BaCaAg₂P₂ in No. 164, holes in the valence band
functional: HSE06 + SOC
Seebeck coefficient (1e+18 cm⁻³ doping, 600 K): 447 μV/K
Seebeck coefficient (1e+19 cm⁻³ doping, 600 K): 276 μV/K
Seebeck coefficient (1e+20 cm⁻³ doping, 600 K): 112 μV/K

AgNiF₃ in No. 63, T = 300 K
functional: r2SCAN+U
size of cubic forces relative to harmonic forces in per cent for classical thermal motion: 23
percent 4-phonon contribution to τ⁻¹ of heat-carrying phonons: 18
100 × κC/(κP + κC): 11